First-principles data

* one Ca atom on a free-standing 1H-MoSe2 sheet with a MoSe3 vacancy complex cut from the top side, three Se neighbours of the missing Mo being absent, landing site when arriving from above: r2SCAN+rVV10 (remark: this method missed its lab check) height above the sheet's mid-plane 1.00 Å
* one Mg atom on suspended single-layer 1H-MoTe2 with one O substituting for Te on the upper side, landing site when arriving from above: r2SCAN+rVV10 (remark: this method missed its lab check) height above the sheet's mid-plane 3.09 Å